a-InGaZnO (In:Ga:Zn = 10:1:1), In atom (with a share of the trapped electrons; neighbours O at 2.10, 2.12, 2.20, 2.30 and 2.39 Å; nearest metal In at 3.15 Å; 2.09 Å from the defect) at an O vacancy (charge 0; the missing O was bonded to 3 In; nearest metals In at 1.7 Å, In at 2.1 Å, In at 2.1 Å, In at 3.1 Å and In at 3.6 Å) | LAK on r²SCAN geometries (remark: such values missed their lab check, which had only other elements; a learned potential made the glass; the sign means little, as η is near 1) | ¹¹⁵In NMR quadrupolar coupling parameter C_Q -156 MHz | quadrupolar asymmetry parameter η<sub>Q</sub> 0.88
SrTiO<sub>3</sub> crystallized in a perovskite lattice, (110) layer lattice-matched to SrRuO<sub>3</sub> by in-plane strain, space group No. 9, Cc | DD-PBE0 on r²SCAN+rVV10 geometries (remark: not checked against measurements; its symmetry isn't settled) | calculated energy band gap 3.45 eV
CH<sub>3</sub>OH adsorbed on the (110) face of molybdenum already covered with 2.3 cyclopentadienyl ligands per square nanometer, in-plane cell area 1.75 nm² | r²SCAN+rVV10//rev-vdW-DF2 (remark: the same calculation in rev-vdW-DF2 missed its lab check on clean surfaces; the clean surface's cell may differ in width) | E<sub>ads</sub> − E<sub>ads</sub>(clean surface), positive if weaker 0.12 eV
IrSi (Pnma), atomic site-swapping disorder, long-range order parameter S = 0.90, with 1 fully ordered and 0 fully disordered | GGA-PBEsol (remark: a cell changed shape, which a film might not allow) | electronic density of states at the Fermi energy, N(E<sub>F</sub>) 0.31 states/(eV atom) | energy per atom relative to the perfect crystal 0.102 eV/atom
wurtzite AlN alloyed with Zn and W at 25% and 8.33% of the cation sites, respectively, single-domain, fully relaxed Al<sub>32</sub>Zn<sub>12</sub>W<sub>4</sub>N<sub>48</sub> supercell, one special quasi-random structure | r²SCAN+rVV10 (remark: not checked against measurements; the gap is narrow, which makes responses unsure) | piezoelectric stress coefficient e<sub>33</sub> 1.34 C m⁻² | piezoelectric stress coefficient e<sub>31</sub> -0.40 C m⁻² | piezoelectric stress coefficient e<sub>15</sub> -0.26 C m⁻² | e<sub>31</sub>,eff of a substrate-clamped thin film -0.85 C m⁻²
alpha-cristobalite SiO<sub>2</sub> (101) surface carrying 4.9 × 10¹⁴ single silanols/cm², band of the bend of OH bonded to Si (mixed with the motion of the slab's own bonds; Si-O stretch of OH bonded to Si; the higher in wavenumber of 2 such; 5 modes per cell) at the reacting site before the step O-H* + Si(nPr)(OMe)3 → O-Si(nPr)(OMe)2* + MeOH, in-plane cell area of 1.6 nm² | GGA-PBEsol (remark: not checked against measurements; rough, from few k-points) | total in-plane IR intensity per cell (both components added) 390 km/mol
gas-phase dissociation MoCp(CO)2 → MoCp(CO) + CO | r²SCAN-D4//ωB97X-D3(BJ) (remark: not checked against measurements; a ground state's spin is unsure) | bond dissociation energy (BDE) at 0 K 2.37 eV
SiH<sub>2</sub>OH* dissociation to SiHOH* + H* at the (10-11) surface of ruthenium | harmonic transition-state theory on rev-vdW-DF2 (remark: this method missed its lab check on barriers; the barrier may be far too high, as the path may not begin at the reactant's lowest pose) | log10 of the forward rate constant in s⁻¹ at 200 °C 7.4 | log10 of the forward rate constant in s⁻¹ at 300 °C 8.3 | log10 of the forward rate constant in s⁻¹ at 400 °C 8.9 | log10 of the reverse reaction rate per site in s⁻¹ at unit coverages and 300 °C 5.4
a-InGaZnO (In:Ga:Zn = 4:1:1), Ga atom (bonded to 4 O; 3.62 Å from the defect) at interstitial H (charge +1; as a hydroxyl; nearest metals In at 2.3 Å, In at 2.6 Å, Zn at 2.6 Å, In at 2.6 Å and In at 2.8 Å) | LAK on r²SCAN geometries (remark: such values missed their lab check; a learned potential made the glass) | ⁷¹Ga quadrupole coupling C_Q (eQV_zz/h) 12.4 MHz
MgO (Fm-3m), interstitial N, in the lowest form on its migration path | GGA-PBEsol (remark: a rival form or path lies close; not checked against measurements) | lowest principal value of the defect elastic dipole, q = -1, Fermi energy at the valence-band maximum (expansion positive) 10.2 eV | elastic dipole tensor, middle principal component, q = -1, E<sub>F</sub> at VBM, positive if the defect expands the lattice 21.0 eV | maximum principal elastic dipole, charge -1, E<sub>F</sub> − E<sub>VBM</sub> = 0 (positive for expansion) 21.2 eV
one Ru atom on free-standing monolayer 1H-MoS2 with one Mo vacancy | RPBE on r²SCAN+rVV10 geometries (remark: not checked against measurements; a trap on the path costs more to leave; leaving the opening costs more) | trans-sheet penetration energy barrier measured from the as-landed position 0.22 eV
a-InGaZnO (In:Ga:Zn = 1:1:4), Zn atom (bonded to 4 O at 1.93 to 2.01 Å) (the higher in coupling of 2 such), no defects, quench #1 | HSE06 on r²SCAN geometries (remark: such values missed their lab check; a learned potential made the glass) | nuclear quadrupole coupling constant C_Q of ⁶⁷Zn 16.8 MHz
gas-phase reaction MnCp(CO)2(NMe3) → MnCp(CO)(NMe3) + CO | a collision-limit estimate on ωB97M-V//PBE0-D3(BJ) (remark: not checked against measurements; unsure, as CCSD(T) disagrees; a ground state's spin is unsure) | upper limit of log10 k∞ (k∞ in s⁻¹) at 200 °C 4.9 | upper limit of log10 k∞ (k∞ in s⁻¹) at 300 °C 7.5 | upper limit of log10 k∞ (k∞ in s⁻¹) at 400 °C 9.4
NTa<sub>2</sub> (P-3m1), random substitution of tantalum by molybdenum, Ta-site fraction 18%, overall site fraction 12.1/100 | r²SCAN on PBEsol geometries (remark: a cell changed shape, which a film might not allow) | approximate relative contribution of tantalum to the PDOS at E<sub>F</sub> 69 % | approximate relative contribution of nitrogen to the PDOS at E<sub>F</sub> 7 % | approximate relative contribution of molybdenum to the PDOS at E<sub>F</sub> 25 %
dissociative electron ionisation of an isolated ZnCl(NH<sub>2</sub>) molecule giving neutral Zn(NH<sub>2</sub>), Cl⁺ and 2 outgoing electrons | ωB97M-V//ωB97X-D3(BJ) (remark: not checked against measurements) | 0 K thermochemical threshold energy 17.61 eV
ZnO (hexagonal, P63mc) with 6.25% Si occupancy on the Zn site (2.6×10²¹ cm⁻³), periodic dopants in the neutral charge state, lattice vectors of the r2SCAN-relaxed undoped host, spin-orbit effects omitted | HSE06 on r²SCAN geometries (remark: not checked against measurements) | electron Fermi energy (E<sub>F</sub> − E<sub>c</sub>) from the unperturbed host band structure at the same carrier concentration 2.430 eV | g(E<sub>F</sub>) of the undoped host in the rigid-band model at equal electron concentration 4.8e+21 per eV per cm³